Computed values

Task: estimate the RPBE on r²SCAN geometries result for Cd migration by the vacancy mechanism in NbSi2 [P6222] (on Si's site, paired with a vacancy of Si) (remark: not checked against measurements; activation energies built on it missed their lab check).
Answer: migration barrier (along [001]) 0.91 eV, upper bound on the migration barrier (in all three dimensions) 1.00 eV and top of the highest hop in which the guest moves (above the lowest guest-vacancy pair) 0.46 eV

Q: What does PBEsol on r²SCAN geometries give for gallium diffusing by the vacancy mechanism in hafnium carbide HfC [Fm-3m, No. 225] (on Hf's site, paired with a vacancy of Hf) (remark: not checked against measurements; a lower resting form isn't counted; a lower path may be missing; activation energies built on it missed their lab check)?
A: The migration barrier (in all three dimensions) is 4.25 eV and the top of the highest hop in which the guest moves (above the lowest guest-vacancy pair) is 2.28 eV.

Task: estimate the r²SCAN result for chromium diffusing by the vacancy mechanism in intermetallic ScAl [Pm-3m, No. 221] (on Sc's site, paired with a vacancy of Sc) (remark: not checked against measurements; the whole cell distorts, so it may depend on the cell's size; an upper bound; activation energies built on it missed their lab check).
Answer: migration barrier (in all three dimensions) 1.64 eV and top of the highest hop in which the guest moves (above the lowest guest-vacancy pair) 1.49 eV

Task: estimate the RPBE result for diffusion of the Re_Ta-Va_Ta complex in theta-TaN [P-6m2, No. 187] (path: the lowest for long-range travel within one plane) (remark: not checked against measurements).
Answer: migration barrier 3.35 eV

Q: What does r²SCAN give for Cd migration by the vacancy mechanism in Ir [Fm-3m] (on Ir's site, paired with a vacancy of Ir) (remark: not checked against measurements)?
A: The migration barrier (in all three dimensions) is 2.57 eV, the top of the highest hop in which the guest moves (above the lowest guest-vacancy pair) is 0.84 eV and the solute-vacancy binding energy (positive if they attract) is 0.27 eV.

Task: estimate the r²SCAN result for Mn migration by the vacancy mechanism in Nb4N3 [I4/mmm] (on Nb's site, paired with a vacancy of Nb) (remark: not checked against measurements; activation energies built on it missed their lab check).
Answer: migration barrier (within the (001) plane) 3.49 eV, upper bound on the migration barrier (in all three dimensions) 4.16 eV and top of the highest hop in which the guest moves (above the lowest guest-vacancy pair) 1.17 eV

Task: estimate the optB86b-vdW on r²SCAN geometries result for silicon diffusing by the vacancy mechanism in intermetallic RhAl [Pm-3m, No. 221] (on Al's site, paired with a vacancy of Al) (remark: not checked against measurements; activation energies built on it missed their lab check).
Answer: migration barrier (in all three dimensions) 2.08 eV and top of the highest hop in which the guest moves (above the lowest guest-vacancy pair) 1.59 eV

Q: What does optB86b-vdW on r²SCAN geometries give for indium diffusing by the vacancy mechanism in titanium aluminum carbide Ti₂AlC [P6₃/mmc, No. 194] (on Al's site, paired with a vacancy of Al) (remark: not checked against measurements; activation energies built on it missed their lab check)?
A: The migration barrier (within the (001) plane) is 0.80 eV and the top of the highest hop in which the guest moves (above the lowest guest-vacancy pair) is 0.68 eV.

Task: estimate the HSE result for F migration by the vacancy mechanism in cubic Sc2O3 [Ia-3] (path: the lowest for long-range travel, on O's site, paired with a vacancy of O, charge +3) (remark: the pair may not be bound; not checked against measurements).
Answer: migration barrier 1.11 eV

Q: What does RPBE on r²SCAN geometries give for migration of the iridium interstitial in vanadium nitride V₂N [P-31m, No. 162] (remark: not checked against measurements)?
A: The migration barrier (within the (001) plane) is 2.67 eV, the upper bound on the migration barrier (in all three dimensions) is 3.18 eV and the solution energy at the highest saddle (against bulk Ir) is 7.03 eV.

Q: What does optB86b-vdW on r²SCAN geometries give for beryllium diffusing by the vacancy mechanism in niobium nitride NbN [P-6m2, No. 187] (on N's site, paired with a vacancy of N) (remark: not checked against measurements; activation energies built on it missed their lab check)?
A: The migration barrier (within the (001) plane) is 3.05 eV, the upper bound on the migration barrier (in all three dimensions) is 5.63 eV and the top of the highest hop in which the guest moves (above the lowest guest-vacancy pair) is 0.66 eV.

Q: What does r²SCAN give for migration of the indium interstitial in niobium boride NbB₂ [P6/mmm, No. 191] (remark: not checked against measurements; the ideal crystal is unstable in this method)?
A: The migration barrier (within the (001) plane) is 2.56 eV, the upper bound on the migration barrier (in all three dimensions) is 4.76 eV, the solution energy at the highest saddle (against bulk In) is 14.67 eV, the energy of the true interstitial above the lowest form, where it takes a host atom's site is 1.91 eV and the migration barrier as a true interstitial, never resting on a host atom's site is 2.85 eV.

Q: What does optB86b-vdW on r²SCAN geometries give for migration of the beryllium interstitial in titanium aluminum nitride TiAlN₂ [I4₁/amd, No. 141] (an ordered alloy) (remark: not checked against measurements)?
A: The migration barrier (along [001]) is 1.41 eV, the migration barrier (in all three dimensions) is 1.68 eV and the solution energy at the highest saddle (against bulk Be) is 5.56 eV.

Task: estimate the r²SCAN result for diffusion of the interstitial B along the (131) twin boundary in C54 TiSi2 (with a the shortest axis and c the longest) (remark: not checked against measurements).
Answer: migration barrier (along [10-1]) 1.97 eV, migration barrier (in the plane, perpendicular to [10-1]) 1.97 eV, migration barrier in the easiest direction minus the bulk's 0.27 eV and migration barrier in the easiest direction minus the bulk's, plus the segregation energy -0.05 eV

Task: estimate the HSE result for diffusion of the S_O-Va_O complex in theta-Al₂O₃ [C2/m, No. 12] (path: the lowest for long-range travel along one line, charge 0) (remark: not checked against measurements).
Answer: migration barrier 4.17 eV, migration volume (positive if pressure raises the barrier) 5.8 Å³, slope of the migration barrier with tensile biaxial strain in the (001) plane -193 meV/% and slope of the migration barrier with tensile strain under uniaxial stress along [100] -30 meV/%

Task: estimate the optB86b-vdW on r²SCAN geometries result for Be migration by the interstitial mechanism in TaC [Fm-3m] (remark: not checked against measurements).
Answer: migration barrier (in all three dimensions) 2.24 eV and solution energy at the highest saddle (against bulk Be) 5.71 eV